Calculated properties

Formula, Space group, Method, RPBE ΔE_ads(*H) [eV], RPBE adsorption energy of CO [eV], Difference in adsorption energy (H minus CO) calculated with the RPBE functional [eV]
(001) orthorhombic palladium telluride Pd2Te surface, "Pnma, no. 62", RPBE, 0.14, -0.649, 0.78